Simulation summary

crystal & case & functional & lowest Wiberg bond order from Te to the ligand's alcohol O & highest Wiberg bond order from Te to the ligand's alcohol O & lowest Wiberg bond order from Te to hydroxide & highest Wiberg bond order from Te to hydroxide \\
\hline
[Te(C₄H₃O₆)(OH)₄]− in water & octahedral, singlet, ligand bound by 2 alcohol O, protonated at carboxyl O; ligand, in any protonation state: L-tartrate & ωB97M-V/SMD//B3LYP-D4 with no outer waters & 0.54 & 0.55 & 0.55 & 0.67 \\